Simulation summary

DFT-r2SCAN gives an O atom (bonded to 3 In; 3.60 Å from the defect) at interstitial H (charge -1; as a hydroxyl; nearest metals In at 2.6 Å, In at 2.8 Å, In at 2.9 Å, Ga at 3.0 Å and In at 3.1 Å) in amorphous 2:2:1 indium-gallium-zinc oxide (remark: such values missed their lab check; a learned potential made the glass; the structure isn't a minimum in HSE06; metals trap two of the electrons, and in HSE06 such forms are almost never as stable as charge +1; includes a lasting rearrangement of the glass) a quadrupole coupling C_Q of ¹⁷O of 5.01 MHz and a field-gradient asymmetry η of 0.35.
LAK on r2SCAN geometries predicts that an O atom (bonded to 1 In and 2 Zn at 1.91 to 2.05 Å) in a-InGaZnO4 (low density, 5.53 g/cc) (pristine structure from quench run 3) (remark: such values missed their lab check; a learned potential made the glass) has a quadrupole coupling C_Q of ¹⁷O of 4.65 MHz.
r2SCAN with semicore states gives an O atom (bonded to 2 In and 2 Zn at 2.13 to 2.25 Å) in amorphous 2:1:3 indium-gallium-zinc oxide (pristine structure from quench run 2) (remark: such values missed their lab check; a learned potential made the glass) a quadrupole coupling C_Q of ¹⁷O of 3.04 MHz.
DFT-r2SCAN gives an O atom (bonded to 2 In, 1 Ga and 1 Zn; 2.91 Å from the defect) at an O vacancy holding one H (charge -1; as H on metal; the missing O was bonded to 1 In, 1 Ga and 1 Zn; nearest metals Zn at 1.5 Å, Ga at 1.6 Å, In at 2.4 Å, Ga at 3.1 Å and Zn at 3.3 Å) in amorphous 1:3:2 indium-gallium-zinc oxide (remark: such values missed their lab check; a learned potential made the glass; the structure isn't a minimum in HSE06; metals trap two of the electrons, and in HSE06 such forms are almost never as stable as charge +1) a quadrupole coupling C_Q of ¹⁷O of 2.49 MHz and a field-gradient asymmetry η of 0.82.
LAK on r2SCAN geometries gives an O atom (bonded to 2 Ga and 1 Zn; to 1 In and 2 Ga without the defect; 3.81 Å from the defect) at an O vacancy (charge +2; the missing O was bonded to 2 In and 1 Ga; nearest metals Ga at 2.0 Å, In at 2.0 Å, In at 2.9 Å, In at 3.4 Å and Ga at 3.5 Å) in amorphous 1:2:1 indium-gallium-zinc oxide (remark: such values missed their lab check; a learned potential made the glass; includes a lasting rearrangement of the glass) a quadrupole coupling C_Q of ¹⁷O of 3.51 MHz.
DFT-r2SCAN predicts that an O atom (bonded to 4 Ga at 1.91 to 2.23 Å) in amorphous Ga2O3 (defect-free, quenched sample 3) (remark: such values missed their lab check; a learned potential made the glass) has a quadrupole coupling C_Q of ¹⁷O of 2.34 MHz and a field-gradient asymmetry η of 0.66.
HSE06 on r2SCAN geometries gives an O atom (bonded to 3 In; 2.72 Å from the defect) at an O vacancy (charge +2; the missing O was bonded to 4 In; nearest metals In at 2.5 Å, In at 2.6 Å, In at 2.6 Å, In at 2.8 Å and In at 3.3 Å) in amorphous In2O3 (remark: such values missed their lab check; a learned potential made the glass) a quadrupole coupling C_Q of ¹⁷O of 6.09 MHz.
LAK on r2SCAN geometries predicts that an O atom (bonded to 3 In and 1 Zn at 1.86 to 2.36 Å) in amorphous 4:1:1 indium-gallium-zinc oxide (pristine structure from quench run 2) (remark: such values missed their lab check; a learned potential made the glass) has a quadrupole coupling C_Q of ¹⁷O of 1.38 MHz.
HSE06 on r2SCAN geometries predicts that an O atom (bonded to 2 In and 2 Zn; to 2 In and 1 Zn without the defect; 2.79 Å from the defect) at interstitial H (charge -1; as H on metal; nearest metals Ga at 1.6 Å, Zn at 2.5 Å, Ga at 2.7 Å, In at 2.9 Å and In at 3.3 Å) in amorphous 1:4:1 indium-gallium-zinc oxide (remark: such values missed their lab check; a learned potential made the glass; usually not the lowest form at this charge; the sign means little, as η is near 1) has a quadrupole coupling C_Q of ¹⁷O of -3.83 MHz.
LAK on r2SCAN geometries predicts that an O atom (bonded to 2 In and 2 Zn; 3.26 Å from the defect) at interstitial H (charge +1; as a hydroxyl; nearest metals Zn at 2.3 Å, Zn at 2.5 Å, In at 2.5 Å, In at 2.7 Å and In at 2.9 Å) in amorphous 5:1:6 indium-gallium-zinc oxide (remark: such values missed their lab check; a learned potential made the glass) has a quadrupole coupling C_Q of ¹⁷O of -1.76 MHz.
HSE06 on r2SCAN geometries predicts that an O atom (bonded to 4 In; 3.74 Å from the defect) at an O vacancy (charge 0; the missing O was bonded to 3 In; nearest metals In at 1.4 Å, In at 2.1 Å, In at 2.4 Å, In at 3.3 Å and In at 3.3 Å) in amorphous In-Zn oxide (In:Zn = 2:1) (remark: such values missed their lab check; a learned potential made the glass) has a quadrupole coupling C_Q of ¹⁷O of -2.04 MHz.
HSE06 on r2SCAN geometries gives an O atom (bonded to 1 In and 3 Zn at 1.97 to 2.42 Å) in amorphous 1:1:4 indium-gallium-zinc oxide (pristine structure from quench run 1) (remark: such values missed their lab check; a learned potential made the glass) a quadrupole coupling C_Q of ¹⁷O of -2.69 MHz.